Simulation summary

With DFT-r2SCAN, we obtain for YRuGa4 (space group P21/m) a free-carrier plasma frequency of 3.53 eV, a square root of the mean-square Fermi velocity of 4.87 ×10⁵ m/s, an electrical resistivity times electron MFP of 20.9 ×10⁻¹⁶ Ω m², a ħω_p,min of 2.93 eV, a max. plasma freq. of 4.26 eV and a figure of merit ρλ along the optimal transport axis of 14.1 ×10⁻¹⁶ Ω m².
With DFT-r2SCAN, we obtain for Zr2SnN (space group R-3m, rhombohedral) an ε′(633 nm) of -2.8 and an Im(ε) at 633 nm of 15.
Calculations on MgHfPd6 (space group P4/mmm, tetragonal) with DFT-r2SCAN yield a heat of formation of -0.7 eV per atom.
With r2SCAN+rVV10, we obtain for AgIn6Bi2 (space group P21/c, monoclinic) a Bi 6s electron count per atom (filled states) of 1.8, an occupied Bi 6s band centre relative to EF of -10.64 eV, a Bi 6p electron count per atom (filled states) of 3.0 and an occupied Bi 6p band centre relative to EF of -2.92 eV.